Formula, Case, Functional, Remark, Reaction enthalpy at 298 K [eV]
overall reaction WF₆(g) + 2NH₃(g) = W(s) + N₂(g) + 6HF(g), -, ωB97M(2) with measured sublimation enthalpies, the same calculation in ωB97M-V missed its lab check, 3.23
reaction Rh(acac)(CO)2(g) + 19/6 O3(g) → Rh(s) + 3 CO2(g) + 4 CO(g) + 7/2 H2O(g), acac: acetylacetonate, ωB97M-V with measured sublimation enthalpies, this method missed its lab check, -24.73
the reaction W(C6H6)2(g) + Si2H6(g) → WSi2(s) + 6 C2H2(g) + 3 H2(g), -, CCSD(T) with measured sublimation enthalpies and rev-vdW-DF2's formation energy of the solid, -, 8.58
the reaction Ni(iPr-amd)2(g) + 1/2 [Al(N(CH3)2)3]2(g) → NiAl(s) + 2 CH3CH(CH3)NC(CH3)NC(CH3)CH3(g) + 3/2 HN(CH3)2(g) + 3/2 CH3NCH2(g) + H2(g), "iPr-amd: N,N'-diisopropylacetamidinate", ωB97M(2) with measured sublimation enthalpies and rev-vdW-DF2's formation energy of the solid, the same calculation in ωB97M-V missed its lab check, 3.22
"5 Ti(N(CH₃)₂)4 + 3 SiCl₄ → Ti₅Si₃ + 20 CH₃NCH₂ + 4 H₂ + 12 HCl (Ti₅Si₃ solid, all other species gaseous)", -, CCSD(T) with measured sublimation enthalpies and rev-vdW-DF2's formation energy of the solid, -, 32.20
reaction TiCpCl3(g) + 7/6 Si3H8(g) → TiSi2(s) + 3/2 SiCl2(g) + 5/2 C2H2(g) + 14/3 H2(g), -, CCSD(T) with measured sublimation enthalpies and rev-vdW-DF2's formation energy of the solid, -, 6.55
reaction Mo((CH3)3CN)2(N(CH3)2)2(g) + 8/3 SiH3Cl(g) → MoSi2(s) + 2/3 SiCl4(g) + 2 CH3C(CH2)CH3(g) + 2 CH3NCH2(g) + 6 H2(g) + N2(g), -, ωB97M-V with measured sublimation enthalpies and rev-vdW-DF2's formation energy of the solid, this method missed its lab check, -0.16
"5 MoO₂Cl₂ + 11 Si₂Cl₆ + 10 H₂ → Mo₅Si₃ + 19 SiCl₄ + 10 H₂O (Mo₅Si₃ solid, all other species gaseous)", -, ωB97M-V with measured sublimation enthalpies and rev-vdW-DF2's formation energy of the solid, this method missed its lab check, -19.04